Simulation summary

- Rb2LiIrI4Br2 [C2/m]: r2SCAN average ε∞ 3.740, zero-frequency electronic refractive index (directional average) 1.934
- Co2Ir [P-6m2]: PET-OMat-S (machine-learned potential) (remark: not the ground state) V/N 12.4 Å³/atom
- α-SnSe, [010]–[100] shear strain: +6.75%: rVV10 (remark: without LO-TO splitting) highest-frequency Γ mode without LO–TO splitting 174 1/cm
- Ba2Cu2HfSe5 [C2/m]: MACE-MPA-0 (machine-learned potential) bulk modulus 45 GPa